{"formula": "decomposition of surface-bound Ru(cyclo-CCHCHCHCHCH) to adsorbed Ru and adsorbed cyclo-CCHCHCHCHCH on ruthenium (10-11)", "xc": "optB88-vdW//rev-vdW-DF2", "remark": "the same calculation in rev-vdW-DF2 missed its lab check", "forward barrier Ea,fwd, referenced to the adsorbed reactant [eV]": 0.51}
{"formula": "the reaction MoO2Cl2* → MoO2Cl* + Cl* on Mo(110)", "xc": "r2SCAN+rVV10//rev-vdW-DF2", "remark": "the same calculation in rev-vdW-DF2 missed its lab check; it probably has a faster way to split", "forward barrier Ea,fwd, referenced to the adsorbed reactant [eV]": 0.52, "transition-state level on the energy profile, with the gas-phase reactant as zero [eV]": -5.05}